DFT results

vdW-DF-cx predicts that a neutral missing germanium atom in GeSi3 (No. 160) (biaxially strained by +1.5% in the (0001) plane ({111} in cubic notation), cell of 28 atoms) (remark: doubtful) has a net spin magnetic moment per cell of 0.204 Bohr magnetons and a largest on-site spin moment of 0.089 Bohr magnetons. DFT (LDA) gives bromine at the selenium position (site 3 of 4) in MoW3Se4Te4 (No. 156) (1/12 substitution) (remark: doubtful) a net spin magnetic moment per cell of 0.320 Bohr magnetons and a largest on-site spin moment of 0.061 Bohr magnetons. rev-vdW-DF2 predicts that a neutral N vacancy (site 1 of 2) in BN (P-6m2) (36-atom cell) has a net spin magnetic moment per cell of 0.968 Bohr magnetons and a largest on-site spin moment of 0.090 Bohr magnetons. r2SCAN+D3(BJ)-ATM predicts that tungsten at the tantalum position in alumotantite (TaAlO4) (1/8 substitution) has a net spin magnetic moment per cell of 1 Bohr magnetons and a largest on-site spin moment of 0.423 Bohr magnetons. DFT-PBEsol predicts that a neutral missing nitrogen atom (site 3 of 4) in Ge2SiN4 (No. 9) (28-atom supercell) (remark: doubtful) has a net spin magnetic moment per cell of 1 Bohr magnetons. DFT (LDA) predicts that cadmium at the aluminum position in AlGa2InO6 (No. 146) (1/4 substitution) has a net spin magnetic moment per cell of 1 Bohr magnetons and a largest on-site spin moment of 0.091 Bohr magnetons. vdW-DF-C09 predicts that zinc at the silicon position in FeSi-type CoSi (1/16 substitution) (remark: doubtful) has a net spin magnetic moment per cell of 0.467 Bohr magnetons and a largest on-site spin moment of 0.043 Bohr magnetons. DFT-PBEsol predicts that titanium at the indium position (next to 2 As and 2 Sb) in Al2In2AsSb3 (No. 25) (1/8 substitution) has a net spin magnetic moment per cell of 0.980 Bohr magnetons and a largest on-site spin moment of 0.768 Bohr magnetons. optB88-vdW predicts that a neutral missing zinc atom (site 2 of 6) in Zn6S5Se (No. 156) (36-atom supercell) (remark: doubtful: the moment doesn't fit the electron count, so bands are partly filled on this k-mesh) has a net spin magnetic moment per cell of 0.549 Bohr magnetons and a largest on-site spin moment of 0.108 Bohr magnetons. DFT-PBEsol predicts that a neutral missing cadmium atom in Zn4Cd3MgO8 (No. 156) (32-atom supercell) (remark: doubtful: the moment doesn't fit the electron count, so bands are partly filled on this k-mesh) has a net spin magnetic moment per cell of 1.849 Bohr magnetons and a largest on-site spin moment of 0.329 Bohr magnetons. DFT-r2SCAN gives a neutral missing aluminum atom (next to 1 As and 3 P) in Al2AsP (No. 156) (32-atom supercell) (remark: doubtful: the moment doesn't fit the electron count, so bands are partly filled on this k-mesh) a net spin magnetic moment per cell of 1.727 Bohr magnetons and a largest on-site spin moment of 0.235 Bohr magnetons. DFT-PBEsol predicts that Ti substituting for Al (site 1 of 5) in Al5P3As2 (R3m) (1 in 15) has a net spin magnetic moment per cell of 1 Bohr magnetons and a largest on-site spin moment of 0.690 Bohr magnetons. DFT-r2SCAN gives aluminum at the silicon position (site 2 of 2) in SnGeSi2O8 (No. 1) (1/4 substitution) a net spin magnetic moment per cell of 1 Bohr magnetons and a largest on-site spin moment of 0.339 Bohr magnetons. DFT-r2SCAN predicts that substitutional nitrogen (site 1 of 2) in graphite (C) (No. 194) (doped with 2.08% nitrogen) (remark: doubtful) has a net spin magnetic moment per cell of 0.259 Bohr magnetons and a largest on-site spin moment of 0.027 Bohr magnetons. DFT-PBEsol gives a neutral missing phosphorus atom (site 4 of 4) in Al3GaIn2P6 (No. 8) (36-atom supercell) (remark: doubtful) a net spin magnetic moment per cell of 0.442 Bohr magnetons and a largest on-site spin moment of 0.110 Bohr magnetons. DFT-PBEsol gives a neutral missing arsenic atom in wurtzite AlAs (36-atom supercell) (remark: doubtful) a net spin magnetic moment per cell of 0.250 Bohr magnetons and a largest on-site spin moment of 0.016 Bohr magnetons. LAK predicts that a neutral Zr vacancy in monoclinic ZrO2 (P21/c) (24-atom cell) has a net spin magnetic moment per cell of 4 Bohr magnetons and a largest on-site spin moment of 0.721 Bohr magnetons. DFT-PBE predicts that a neutral missing magnesium atom in ZnMgO2 (No. 166) (32-atom supercell) (remark: doubtful: the moment doesn't fit the electron count, so bands are partly filled on this k-mesh) has a net spin magnetic moment per cell of 0.744 Bohr magnetons and a largest on-site spin moment of 0.094 Bohr magnetons. r2SCAN+D3(BJ)-ATM predicts that a neutral Sn vacancy in SnGeO4 (Cmmm) (24-atom cell) has a net spin magnetic moment per cell of 4 Bohr magnetons and a largest on-site spin moment of 0.733 Bohr magnetons. DFT-PBEsol gives tin at the tantalum position in TaLaBa2O6 (No. 148) (1/4 substitution) a net spin magnetic moment per cell of 1 Bohr magnetons and a largest on-site spin moment of 0.100 Bohr magnetons. DFT-PBE gives a neutral F interstitial in CuAu-ordered InGaSb2 (P-4m2) (32-atom cell) (remark: doubtful) a net spin magnetic moment per cell of 0.000 Bohr magnetons and a largest on-site spin moment of 0.000 Bohr magnetons. DFT-r2SCAN gives Cd substituting for Ga in InGaN2 (I-42d) (1 in 8) (remark: doubtful) a net spin magnetic moment per cell of 0.408 Bohr magnetons and a largest on-site spin moment of 0.076 Bohr magnetons. rev-vdW-DF2 predicts that iodine at the sulfur position in Be3CdSSe3 (No. 160) (1/4 substitution) (remark: doubtful) has a net spin magnetic moment per cell of 0.221 Bohr magnetons and a largest on-site spin moment of 0.007 Bohr magnetons. DFT-r2SCAN gives phosphorus at the oxygen position in Ba2OI2 (No. 72) (1/10 substitution) a net spin magnetic moment per cell of 1 Bohr magnetons.